LAK run on Bi4S3O4 (Amm2) (remark: doubtful: it includes the strain energy of another functional's geometry) finished: enthalpy of formation = -0.98 eV atom⁻¹
DFT-r2SCAN run on intermetallic Mo3Ni (Pm-3n, #223) finished: ω_max(Γ) of the simulation cell = 286.0 cm⁻¹, polycrystalline Poisson's ratio ν (Hill average) = 0.311, longitudinal acoustic velocity (polycrystalline average) = 6.442 km/s, transverse sound velocity v_t of the polycrystalline aggregate = 3.370 km/s, Debye characteristic temperature from elastic data = 462.2 K